Computed values

Calculations on Ti3C2Sb2 (space group R-3m) with r2SCAN meta-GGA yield a computed Eg of 0.0 eV. Calculations on PbZnO2 (space group P3121) with r2SCAN meta-GGA yield a computed Eg of 2.3 eV.